| Formula | Space group | Theory | Elastic constant C44 [GPa] | Largest spin moment on one atom [μB] | Poisson's ratio (Hill average) | Longitudinal speed of sound in a polycrystal [km/s] | Transverse speed of sound in a polycrystal [km/s] | Elastic Debye temperature [K] |
|---|---|---|---|---|---|---|---|---|
| FeCo₃ | Pm3̄m, No. 221 | PBEsol | 147.3 | 2.529 | 0.307 | 6.284 | 3.318 | 502.7 |